Simulation summary

We ran PET-OMat-S (machine-learned potential) on K<sub>2</sub>ScH<sub>5</sub> (P4/mmm) and found that its formation energy per atom is -0.25 eV atom⁻¹. We ran WC on Ag<sub>2</sub>SbAlSe<sub>4</sub> (Ama2) (remark: doubtful: it includes the strain energy of another functional's geometry) and found that its formation energy per atom is -0.20 eV atom⁻¹. We ran DFT (PBEsol) on CsClF (I4/mmm) and found that its formation energy per atom is -1.89 eV atom⁻¹. We ran r2SCAN meta-GGA on Li<sub>4</sub>Co<sub>7</sub>O<sub>16</sub> (P2<sub>1</sub>) and found that its formation energy per atom is -1.36 eV atom⁻¹. When Zn2Cd2S3Se (P4/mmm) is calculated with DFT (PBEsol), the formation energy per atom is -0.46 eV atom⁻¹. We ran PET-OMAD-S+D3(BJ) (machine-learned potential) on MgS (P42/mnm) and found that its formation energy per atom is -1.47 eV atom⁻¹. In the lab, MgS (Fm-3m) shows a formation enthalpy of -347 kJ/mol (298 K). When Pt<sub>2</sub>Cu<sub>3</sub> (I4/mmm) is calculated with DFT-LDA, the formation energy per atom is -0.10 eV atom⁻¹. We ran SevenNet-l3i5 (machine-learned potential) on Hg2Sn2TeSSe2 (Cm) (remark: doubtful: it includes the strain energy of another functional's geometry) and found that its formation energy per atom is -0.18 eV atom⁻¹. We ran PET-OMAD-S (machine-learned potential) on Pt<sub>6</sub>GeSi<sub>2</sub> (Cmcm) and found that its formation energy per atom is -0.63 eV atom⁻¹. We ran HSE06 hybrid DFT on Ge2ZnO3 (P21/m) (remark: doubtful: it includes the strain energy of another functional's geometry) and found that its formation energy per atom is -1.08 eV atom⁻¹. We ran r2SCAN meta-GGA on β-TiPt and found that its formation energy per atom is -0.85 eV atom⁻¹. We ran HSE06 hybrid DFT on AgInSeS (R3m) and found that its formation energy per atom is -0.45 eV atom⁻¹.